binary-encounter-Bethe (BEB) theory on Hartree-Fock orbitals with an ωB97M-V threshold predicts that gaseous GeMe (name: methylgermanium) (remark: not checked against measurements) has an electron-impact ionization rate coefficient (Maxwellian electrons, kT = 2 eV) of 1e-15 m³/s, an electron-impact ionization rate coefficient (Maxwellian electrons, kT = 3 eV) of 4.7e-15 m³/s, an electron-impact ionization rate coefficient (Maxwellian electrons, kT = 5 eV) of 2e-14 m³/s and an electron-impact ionization rate coefficient (Maxwellian electrons, kT = 10 eV) of 7.3e-14 m³/s.

DFT (r2SCAN) gives an O atom (neighbours Zn at 2.09 Å (which has 3 O), In at 2.12 Å (5 O), In at 2.15 Å (6 O), In at 2.20 Å (6 O); 2.58 Å from the defect) at an O vacancy holding one H (charge +1; as H on metal; the missing O was bonded to 1 In, 1 Ga and 2 Zn; nearest metals Zn at 1.8 Å, Zn at 2.1 Å, In at 2.5 Å, Ga at 2.9 Å and Zn at 3.4 Å) in amorphous InGaZnO_x (In/Ga/Zn molar ratio 4/2/3) (remark: such values missed their lab check; a learned potential made the glass) a quadrupole coupling C_Q of ¹⁷O of 2.04 MHz and a field-gradient asymmetry η of 0.65.

a mean-field microkinetic model on optB88-vdW//rev-vdW-DF2 (worse than guessing on published processes) predicts that RhH(PF3)4/Al(CH3)3/H2 thermal ALD of RhAl (dosed in that order) on Al/Rh-terminated RhAl(110) (doses: 10 Pa for 2 s then 100 Pa for 10 s then 100 Pa for 10 s, with 5 s purges) (remark: this model missed its lab check; growth from the precursor alone may be false; no growth of RhAl, with solid Rh2P favoured; that may be false, as this functional puts deposition too far uphill; not yet steady) has a net Al growth per cycle (100 °C) of 0.00 atoms/nm² and a net Rh growth per cycle (100 °C) of 0.00 atoms/nm².

RPBE//r²SCAN+rVV10 predicts that the reaction Mg* + 2 Cl* + DME(g) → Mg vacancy + MgCl2(DME)(g) (DME = 1,2-dimethoxyethane) at a top Mg atom (originally bonded to 5 Cl) on MgCl2(10-14) facet (in-plane supercell area: 1.56 nm2) (remark: not checked against measurements) has an overall reaction energy per atom removed of 0.76 eV.

DFT (r2SCAN) gives a Ga atom (bonded to 6 O; 2.52 Å from the defect) at interstitial H (charge +1; as a hydroxyl; nearest metals Ga at 2.3 Å, In at 2.4 Å, Ga at 2.5 Å, Ga at 2.8 Å and In at 3.0 Å) in amorphous InGaZnO_x (In/Ga/Zn molar ratio 2/1/1) (remark: such values missed their lab check; a learned potential made the glass) a quadrupole coupling C_Q of ⁷¹Ga of 12.3 MHz and a field-gradient asymmetry η of 0.40.

ωB97X-D3(BJ) predicts that gaseous GeH3(OH) (name: hydroxygermane) has a shortest Ge-H distance (center to ligand) of 1.528 Å, a longest Ge-H distance (center to ligand) of 1.538 Å, a Ge-O distance of 1.785 Å, a smallest H-Ge-H angle of 110 degrees, a largest H-Ge-H angle of 112 degrees and a smallest H-Ge-O angle of 105 degrees.

harmonic transition-state theory on r²SCAN+rVV10//rev-vdW-DF2 predicts that the reaction Hf(N(CH3)2)N* → Hf(N(CH3)2)* + N* on Hf/N-terminated HfN(100) (remark: the same calculation in rev-vdW-DF2 missed its lab check on barriers; the program warned about an electronic state; the saddle has no imaginary mode on a rigid slab) has a log10 of the forward rate constant in s⁻¹ (200 °C) of -16.6, a log10 of the forward rate constant in s⁻¹ (300 °C) of -11.5, a log10 of the forward rate constant in s⁻¹ (400 °C) of -7.9 and a log10 of the backward rate constant in s⁻¹ (300 °C, per site at unit coverages) of 11.8.

ωB97M-V//ωB97X-D3(BJ) gives gaseous SnH(PH3) (name: hydrido(phosphine)tin) (remark: not checked against measurements; a ground state's spin is unsure) an adiabatic electron affinity (the anion is in loosely held pieces) of 0.74 eV.

DFT (LDA) predicts that wurtzite AlN with Ca on 25% of the cation sites and Ta on 12.5% of the cation sites (stress-free, one quasi-random Al30Ca12Ta6N48 cell, single domain) (remark: not checked against measurements) has a piezoelectric constant e33 of 2.35 C/m², a piezoelectric constant e31 of -0.45 C/m², a piezoelectric constant e15 of -0.32 C/m² and a piezoelectric constant e31,f of a clamped film of -2.00 C/m².

PBE0-D3(BJ)//ωB97X-D3(BJ) predicts that the gas-phase reaction RuO4 + Si(NH2)(OSiH3)3 → RuO3(NHSi(OSiH3)3)(OH) (second reactant: a molecular model of an amino group on oxide; surface modeled: silicon oxynitride) (remark: not checked against measurements; a species has a lower, rearranged form) has a reaction enthalpy at 298 K of 91.4 kJ/mol.

hybrid DFT (HSE06) predicts that a Ta-on-Si substitution in zinc blende SiGe (ordered alloy, ground-state structure in each charge state) (remark: not checked against measurements) has a change in formation energy at a hydrostatic volume change of -1.5% (charge 0) of 89 meV, a change in formation energy at a hydrostatic volume change of +1.5% (charge 0) of -87 meV, a change in formation energy at -2% biaxial strain in the (001) plane in the most favourable orientation (charge 0) of 58 meV, a change in formation energy at +2% biaxial strain in the (001) plane in the most favourable orientation (charge 0) of -218 meV, a change in formation energy at -1% strain under uniaxial stress along [110] in the most favourable orientation (charge 0) of 14 meV and a change in formation energy at +1% strain under uniaxial stress along [110] in the most favourable orientation (charge 0) of -49 meV.

ωB97M-V/SMD//B3LYP-D4 gives the breaking of the Ge-O bond in a cluster model of GeO2, GeCl(OH)2-OGeH3, on reaction with HCl in the aqueous phase (extra explicit H2O: 3, etchant: 1 mol/L, preassociated, mechanism: associative) (remark: this method missed its lab check) a gas-phase electronic part of the Gibbs energy barrier at 25 °C of -92.6 kJ/mol, a continuum solvation part of the Gibbs energy barrier at 25 °C of 59.5 kJ/mol, a zero-point part of the Gibbs energy barrier at 25 °C of 11.5 kJ/mol, a thermal enthalpy part of the Gibbs energy barrier at 25 °C of -0.8 kJ/mol and an entropic (-TΔS) part of the Gibbs energy barrier at 25 °C of 54.9 kJ/mol.